First-principles data

compound & symmetry & case & functional & remark & γ_surf [J/m2] \\
\hline
MoGeSi & #107 & (110) slab, 11.5 Å thick layer & DFT (r2SCAN) & doubtful: it includes the strain energy of another functional's geometry & 2.05 \\